Simulation summary

NH₄FeS₂ (space group No. 15) was studied in r2SCAN+rVV10, where its formation energy equals -0.47 eV/atom. Within PBE, Cu3SiS4 (space group Pmn21) is found to have a volume of 17.9 Å³/atom. V2O2(CO3) (space group C2/c) was studied in r2SCAN, where its density equals 4.13 g/cm³, its cohesive energy equals 6.09 eV/atom and its states at Fermi level equals 0.17 per eV per atom. EuCuIn4 (space group Cmcm) was studied in r2SCAN, where its net magnetic moment equals 0.00 μB/atom. LuFe2Co (space group R-3m) was studied in r2SCAN, where its formation energy equals -0.14 eV/atom. Within r2SCAN, LaLuAl₂O₆ (space group No. 155) is found to have a net magnetic moment of 0.00 μB/atom. Nd₂GaGe₂ (space group No. 63) was studied in r2SCAN (remark: 4f moments left out), where its net magnetic moment equals 0.00 μB/atom. LaIrC₂ (space group No. 38) was studied in r2SCAN, where its volume equals 15.2 Å³/atom.